PBEsol on HSE06 geometries gives an O vacancy defect paired with O-site C in beta-gallia (charge +1, spin 1/2, on the O site with 3 Ga at a mean 1.91 Å and the O site with 4 Ga at a mean 2.01 Å, about Cs symmetry, nucleus: Ga with 4 O at 1.88 to 2.17 Å and 1 C at 1.91 Å, 1.91 Å from the atom with the most spin, mean of 2 alike) (remark: this charge is never the stable one) a ⁶⁹Ga quadrupole coupling constant of -55.2 MHz and a Voronoi spin population of the atom of 0.002 electrons.
r2SCAN on HSE06 geometries predicts that a Ga vacancy defect paired with Ga-site B in hexagonal gallium(III) nitride (charge -2, spin 1/2, about C1 symmetry, nucleus: Ga with 4 N at 1.93 to 1.99 Å, 4.36 Å from the atom with the most spin) has a ⁶⁹Ga quadrupole coupling constant of 7.42 MHz and a Voronoi spin population of the atom of 0.012 electrons.
r2SCAN on HSE06 geometries predicts that a Zn vacancy defect paired with In-site Hf in monoclinic InGaZnO4 (indium gallium zinc oxide) (space group P2/m, #10) (Ga and Zn ordered in rows, charge 0, spin 1/2, on the In site with 6 O at a mean 2.19 Å, about C1 symmetry, nucleus: Ga with 4 O at 1.84 to 1.88 Å, 2.42 Å from the atom with the most spin) (remark: this charge is never the stable one; the sign means little, as η is near 1) has a ⁶⁹Ga quadrupole coupling constant of 13.7 MHz.